Calculated properties

| Formula | Symmetry | Method | Result |
|---|---|---|---|
| ScHf3Ni12 | P4/mmm | r²SCAN | unscreened free-electron (Drude) plasma energy 3.07 eV; smallest principal Drude plasma energy ħω_p 2.98 eV; lowest plasmon energy ħω_pl 15.25 eV; percentage of solar radiation absorbed by an opaque slab 42 %; T_lum (film thickness 10 nm) 10 %; spectral width of the indefinite-permittivity range 0.00 eV |
| Mg4Pt5Cu | P4/mmm | r²SCAN | unscreened free-electron (Drude) plasma energy 6.71 eV; smallest principal Drude plasma energy ħω_p 6.54 eV; lowest plasmon energy ħω_pl 15.52 eV; plasmonic FOM (−Re ε/Im ε) at 633 nm 0.39; percentage of solar radiation absorbed by an opaque slab 33 %; T_lum (film thickness 10 nm) 25 % |
| Ca5MgAg4 | P4/mmm | r²SCAN | unscreened free-electron (Drude) plasma energy 5.54 eV; smallest principal Drude plasma energy ħω_p 5.00 eV; lowest plasmon energy ħω_pl 7.20 eV; plasmonic FOM (−Re ε/Im ε) at 633 nm 1.1; percentage of solar radiation absorbed by an opaque slab 28 %; T_lum (film thickness 10 nm) 50 % |
| MgRuIr2Ga4 | R-3m | r²SCAN | unscreened free-electron (Drude) plasma energy 4.77 eV; smallest principal Drude plasma energy ħω_p 3.01 eV; lowest plasmon energy ħω_pl 19.44 eV; plasmonic FOM (−Re ε/Im ε) at 633 nm 0.07; percentage of solar radiation absorbed by an opaque slab 45 %; T_lum (film thickness 10 nm) 25 % |
| Ba2MgZn | P4/mmm | r²SCAN | unscreened free-electron (Drude) plasma energy 4.14 eV; smallest principal Drude plasma energy ħω_p 4.06 eV; lowest plasmon energy ħω_pl 7.87 eV; plasmonic FOM (−Re ε/Im ε) at 633 nm 0.08; percentage of solar radiation absorbed by an opaque slab 39 %; T_lum (film thickness 10 nm) 33 % |
| MgIrSi2 | Cmcm | r²SCAN | unscreened free-electron (Drude) plasma energy 4.66 eV; smallest principal Drude plasma energy ħω_p 3.85 eV; lowest plasmon energy ħω_pl 20.09 eV; percentage of solar radiation absorbed by an opaque slab 50 %; T_lum (film thickness 10 nm) 34 %; spectral width of the indefinite-permittivity range 0.00 eV |
| Ta2VB6 | P6/mmm | r²SCAN | unscreened free-electron (Drude) plasma energy 6.04 eV; smallest principal Drude plasma energy ħω_p 5.44 eV; plasmonic FOM (−Re ε/Im ε) at 633 nm 0.91; percentage of solar radiation absorbed by an opaque slab 27 %; T_lum (film thickness 10 nm) 27 %; mean imaginary part of the interband dielectric function from 800 to 2500 nm 57 |
| MgHf3Mn2 | P4/mmm | r²SCAN | unscreened free-electron (Drude) plasma energy 2.20 eV; smallest principal Drude plasma energy ħω_p 2.03 eV; lowest plasmon energy ħω_pl 15.83 eV; percentage of solar radiation absorbed by an opaque slab 45 %; T_lum (film thickness 10 nm) 18 %; spectral width of the indefinite-permittivity range 0.00 eV |
| Zr6CoZn | I4/mmm | r²SCAN | unscreened free-electron (Drude) plasma energy 3.50 eV; smallest principal Drude plasma energy ħω_p 2.57 eV; lowest plasmon energy ħω_pl 16.30 eV; plasmonic FOM (−Re ε/Im ε) at 633 nm 0.19; percentage of solar radiation absorbed by an opaque slab 39 %; T_lum (film thickness 10 nm) 23 % |
| ScPtZn2 | Pmmn | r²SCAN | unscreened free-electron (Drude) plasma energy 4.40 eV; smallest principal Drude plasma energy ħω_p 3.84 eV; lowest plasmon energy ħω_pl 14.31 eV; percentage of solar radiation absorbed by an opaque slab 46 %; T_lum (film thickness 10 nm) 21 %; spectral width of the indefinite-permittivity range 0.01 eV |
| PdCu4Au | P21/m | r²SCAN | unscreened free-electron (Drude) plasma energy 6.65 eV; smallest principal Drude plasma energy ħω_p 6.30 eV; plasmonic FOM (−Re ε/Im ε) at 633 nm 0.88; percentage of solar radiation absorbed by an opaque slab 27 %; T_lum (film thickness 10 nm) 32 %; spectral width of the indefinite-permittivity range 0.00 eV |
| Ca3NiGa3Si2 | P-62m | r²SCAN | unscreened free-electron (Drude) plasma energy 3.42 eV; smallest principal Drude plasma energy ħω_p 2.83 eV; lowest plasmon energy ħω_pl 13.78 eV; percentage of solar radiation absorbed by an opaque slab 45 %; T_lum (film thickness 10 nm) 19 %; spectral width of the indefinite-permittivity range 0.00 eV |
| YRh2Cu3 | P6/mmm | r²SCAN | unscreened free-electron (Drude) plasma energy 4.23 eV; smallest principal Drude plasma energy ħω_p 3.95 eV; lowest plasmon energy ħω_pl 7.07 eV; plasmonic FOM (−Re ε/Im ε) at 633 nm 0.21; percentage of solar radiation absorbed by an opaque slab 35 %; T_lum (film thickness 10 nm) 22 % |
| Hf2TiNi4Ge4 | Immm | r²SCAN | unscreened free-electron (Drude) plasma energy 2.02 eV; smallest principal Drude plasma energy ħω_p 1.37 eV; lowest plasmon energy ħω_pl 18.36 eV; percentage of solar radiation absorbed by an opaque slab 48 %; T_lum (film thickness 10 nm) 25 %; spectral width of the indefinite-permittivity range 0.00 eV |
| La3S4 | I-43d | r²SCAN | unscreened free-electron (Drude) plasma energy 2.09 eV; lowest plasmon energy ħω_pl 10.71 eV; percentage of solar radiation absorbed by an opaque slab 75 %; T_lum (film thickness 10 nm) 80 %; mean imaginary part of the interband dielectric function from 800 to 2500 nm 4.7 |
| BaMg2CoGa | P4/mmm | r²SCAN | unscreened free-electron (Drude) plasma energy 2.09 eV; smallest principal Drude plasma energy ħω_p 1.93 eV; lowest plasmon energy ħω_pl 10.95 eV; percentage of solar radiation absorbed by an opaque slab 54 %; T_lum (film thickness 10 nm) 27 %; spectral width of the indefinite-permittivity range 0.00 eV |
| Sr2Au4Ga3Ge | P-4m2 | r²SCAN | unscreened free-electron (Drude) plasma energy 4.83 eV; smallest principal Drude plasma energy ħω_p 2.61 eV; lowest plasmon energy ħω_pl 11.93 eV; plasmonic FOM (−Re ε/Im ε) at 633 nm 0.72; percentage of solar radiation absorbed by an opaque slab 31 %; T_lum (film thickness 10 nm) 28 % |
| Y4Se3S | Pm-3m | r²SCAN | unscreened free-electron (Drude) plasma energy 6.39 eV; lowest plasmon energy ħω_pl 2.86 eV; width of the transparency window above the plasmon 0.00 eV; plasmonic FOM (−Re ε/Im ε) at 633 nm 3.2; percentage of solar radiation absorbed by an opaque slab 26 %; T_lum (film thickness 10 nm) 79 % |
| Sr3Pt4As4 | Pmmm | r²SCAN | unscreened free-electron (Drude) plasma energy 3.03 eV; smallest principal Drude plasma energy ħω_p 2.48 eV; lowest plasmon energy ħω_pl 13.68 eV; plasmonic FOM (−Re ε/Im ε) at 633 nm 0.05; percentage of solar radiation absorbed by an opaque slab 54 %; T_lum (film thickness 10 nm) 43 % |
| Mg6NbGa12 | R-3 | r²SCAN | unscreened free-electron (Drude) plasma energy 4.23 eV; smallest principal Drude plasma energy ħω_p 4.04 eV; lowest plasmon energy ħω_pl 13.94 eV; plasmonic FOM (−Re ε/Im ε) at 633 nm 0.79; percentage of solar radiation absorbed by an opaque slab 22 %; T_lum (film thickness 10 nm) 11 % |
| Sr3Rh8B6 | Fmmm | r²SCAN | unscreened free-electron (Drude) plasma energy 3.27 eV; smallest principal Drude plasma energy ħω_p 3.11 eV; lowest plasmon energy ħω_pl 13.00 eV; percentage of solar radiation absorbed by an opaque slab 50 %; T_lum (film thickness 10 nm) 30 %; spectral width of the indefinite-permittivity range 0.00 eV |
| Sc2Zn3Al3 | Amm2 | r²SCAN | unscreened free-electron (Drude) plasma energy 4.52 eV; smallest principal Drude plasma energy ħω_p 4.19 eV; lowest plasmon energy ħω_pl 14.57 eV; plasmonic FOM (−Re ε/Im ε) at 633 nm 0.19; percentage of solar radiation absorbed by an opaque slab 37 %; T_lum (film thickness 10 nm) 21 % |
| TmZn2 | Imma | r²SCAN | unscreened free-electron (Drude) plasma energy 4.51 eV; smallest principal Drude plasma energy ħω_p 4.00 eV; lowest plasmon energy ħω_pl 13.63 eV; plasmonic FOM (−Re ε/Im ε) at 633 nm 0.65; percentage of solar radiation absorbed by an opaque slab 37 %; T_lum (film thickness 10 nm) 38 % |
| TiRh3Ga2 | P4/mmm | r²SCAN | unscreened free-electron (Drude) plasma energy 4.58 eV; smallest principal Drude plasma energy ħω_p 4.14 eV; lowest plasmon energy ħω_pl 13.96 eV; percentage of solar radiation absorbed by an opaque slab 44 %; T_lum (film thickness 10 nm) 23 %; spectral width of the indefinite-permittivity range 0.00 eV |
| RuPdAs | F-43m | r²SCAN | unscreened free-electron (Drude) plasma energy 5.74 eV; lowest plasmon energy ħω_pl 12.74 eV; plasmonic FOM (−Re ε/Im ε) at 633 nm 0.26; percentage of solar radiation absorbed by an opaque slab 42 %; T_lum (film thickness 10 nm) 32 %; mean imaginary part of the interband dielectric function from 800 to 2500 nm 23 |
| Ta2P5 | Pnma | r²SCAN | unscreened free-electron (Drude) plasma energy 2.50 eV; smallest principal Drude plasma energy ħω_p 2.27 eV; percentage of solar radiation absorbed by an opaque slab 56 %; T_lum (film thickness 10 nm) 26 %; spectral width of the indefinite-permittivity range 0.00 eV; mean imaginary part of the interband dielectric function from 800 to 2500 nm 15 |
| SrScSb | P4/nmm | r2SCAN+rVV10 | unscreened free-electron (Drude) plasma energy 1.94 eV; smallest principal Drude plasma energy ħω_p 1.28 eV; lowest plasmon energy ħω_pl 13.06 eV; percentage of solar radiation absorbed by an opaque slab 65 %; T_lum (film thickness 10 nm) 53 %; spectral width of the indefinite-permittivity range 0.00 eV |
| HfRu3Al2 | P4/mmm | r²SCAN | unscreened free-electron (Drude) plasma energy 5.86 eV; smallest principal Drude plasma energy ħω_p 5.55 eV; lowest plasmon energy ħω_pl 22.24 eV; percentage of solar radiation absorbed by an opaque slab 46 %; T_lum (film thickness 10 nm) 34 %; spectral width of the indefinite-permittivity range 0.00 eV |
| V3WMo3 | P21/m | r²SCAN | unscreened free-electron (Drude) plasma energy 5.82 eV; smallest principal Drude plasma energy ħω_p 5.53 eV; lowest plasmon energy ħω_pl 11.07 eV; plasmonic FOM (−Re ε/Im ε) at 633 nm 0.10; percentage of solar radiation absorbed by an opaque slab 34 %; T_lum (film thickness 10 nm) 15 % |
| Ni7Ga2Ge2 | P-6m2 | r²SCAN | unscreened free-electron (Drude) plasma energy 4.85 eV; smallest principal Drude plasma energy ħω_p 2.22 eV; lowest plasmon energy ħω_pl 16.78 eV; plasmonic FOM (−Re ε/Im ε) at 633 nm 0.39; percentage of solar radiation absorbed by an opaque slab 39 %; T_lum (film thickness 10 nm) 38 % |
| Mg5PdIn6 | Immm | r²SCAN | unscreened free-electron (Drude) plasma energy 7.46 eV; smallest principal Drude plasma energy ħω_p 7.21 eV; lowest plasmon energy ħω_pl 11.69 eV; plasmonic FOM (−Re ε/Im ε) at 633 nm 0.92; percentage of solar radiation absorbed by an opaque slab 19 %; T_lum (film thickness 10 nm) 16 % |
| YCo2GeB | I4mm | r²SCAN | unscreened free-electron (Drude) plasma energy 4.40 eV; smallest principal Drude plasma energy ħω_p 3.59 eV; lowest plasmon energy ħω_pl 14.90 eV; percentage of solar radiation absorbed by an opaque slab 47 %; T_lum (film thickness 10 nm) 32 %; spectral width of the indefinite-permittivity range 0.00 eV |